Simulation summary

compound, space group, method, result
HfWB2, Amm2, r2SCAN, resistivity times mean free path along worst axis 37.5 ×10⁻¹⁶ Ω m²
monoclinic Mg8In2Sb, "C2/m, No. 12", r2SCAN, resistivity times mean free path along worst axis 13.9 ×10⁻¹⁶ Ω m²
Pd4GeAs, Pnma, r2SCAN, resistivity times mean free path along worst axis 25.9 ×10⁻¹⁶ Ω m²
tetragonal BaRhIrGa2, "P4/nmm, No. 129", r2SCAN, resistivity times mean free path along worst axis 38.5 ×10⁻¹⁶ Ω m²
orthorhombic LaY2Cu4Ge4, "Immm, No. 71", r2SCAN, resistivity times mean free path along worst axis 42.2 ×10⁻¹⁶ Ω m²
monoclinic Sr2PtAs2, "C2/m, No. 12", r2SCAN+rVV10, resistivity times mean free path along worst axis 301 ×10⁻¹⁶ Ω m²
orthorhombic CrNiAl12, "Amm2, No. 38", r2SCAN, resistivity times mean free path along worst axis 62.4 ×10⁻¹⁶ Ω m²
monoclinic La6SbSe3S2, "C2/m, No. 12", r2SCAN+rVV10, resistivity times mean free path along worst axis 26.3 ×10⁻¹⁶ Ω m²
SrCu2GaAl2, Cmcm, r2SCAN, resistivity times mean free path along worst axis 86.7 ×10⁻¹⁶ Ω m²
triclinic V6Ga2Al, "P-1, No. 2", r2SCAN, resistivity times mean free path along worst axis 19.7 ×10⁻¹⁶ Ω m²
orthorhombic YIr, "Pnma, No. 62", r2SCAN, resistivity times mean free path along worst axis 117 ×10⁻¹⁶ Ω m²
tetragonal Ti2MnIr, "P4/mmm, No. 123", r2SCAN, resistivity times mean free path along worst axis 42.0 ×10⁻¹⁶ Ω m²
Ca2MgZn9, R-3m, r2SCAN, resistivity times mean free path along worst axis 13.4 ×10⁻¹⁶ Ω m²
Sc4Ru3Ag, R-3m, r2SCAN, resistivity times mean free path along worst axis 14.7 ×10⁻¹⁶ Ω m²
tetragonal ZrCo3Al2, "P4/mmm, No. 123", r2SCAN, resistivity times mean free path along worst axis 20.3 ×10⁻¹⁶ Ω m²
La2Pd5P2, P4/mmm, r2SCAN, resistivity times mean free path along worst axis 43.1 ×10⁻¹⁶ Ω m²
La2Au6Ge3, P-62m, r2SCAN, resistivity times mean free path along worst axis 28.5 ×10⁻¹⁶ Ω m²
SrCa3Zn8, P3m1, r2SCAN, resistivity times mean free path along worst axis 20.1 ×10⁻¹⁶ Ω m²
monoclinic ordered Y3PtTe1.5Se0.5, "C2/m, No. 12", r2SCAN+rVV10, resistivity times mean free path along worst axis 45.6 ×10⁻¹⁶ Ω m²
Hf4MoIr3, I4/mmm, r2SCAN, resistivity times mean free path along worst axis 30.8 ×10⁻¹⁶ Ω m²
orthorhombic Ca2Au3As, "Fmmm, No. 69", r2SCAN, resistivity times mean free path along worst axis 141 ×10⁻¹⁶ Ω m²
Ti6MnSe2, P-62m, r2SCAN, resistivity times mean free path along worst axis 37.5 ×10⁻¹⁶ Ω m²; spin polarisation of current 32 %
orthorhombic Ta3W2Mo, "Cmmm, No. 65", r2SCAN, resistivity times mean free path along worst axis 7.83 ×10⁻¹⁶ Ω m²
Sc4C5, Pbam, r2SCAN, resistivity times mean free path along worst axis 24.4 ×10⁻¹⁶ Ω m²
orthorhombic La2Pd3Ge3, "Pmmn, No. 59", r2SCAN, resistivity times mean free path along worst axis 30.8 ×10⁻¹⁶ Ω m²
trigonal YPt2CuSi2, "P-3m1, No. 164", r2SCAN, resistivity times mean free path along worst axis 26.1 ×10⁻¹⁶ Ω m²
triclinic YPtAg, "P-1, No. 2", r2SCAN, resistivity times mean free path along worst axis 24.4 ×10⁻¹⁶ Ω m²
tetragonal BaAuAlGe2, "I4mm, No. 107", r2SCAN, resistivity times mean free path along worst axis 23.7 ×10⁻¹⁶ Ω m²
orthorhombic Co2Rh3Pt2, "Cmmm, No. 65", r2SCAN, resistivity times mean free path along worst axis 41.5 ×10⁻¹⁶ Ω m²
tetragonal TaRuPt2, "I4/mmm, No. 139", r2SCAN, resistivity times mean free path along worst axis 22.0 ×10⁻¹⁶ Ω m²; spin polarisation of current -23 %
tetragonal La2AgAu4Si3, "P-4m2, No. 115", r2SCAN, resistivity times mean free path along worst axis 25.6 ×10⁻¹⁶ Ω m²
tetragonal CrNi5Sb, "P4/mmm, No. 123", r2SCAN, resistivity times mean free path along worst axis 20.8 ×10⁻¹⁶ Ω m²; spin polarisation of current 63 %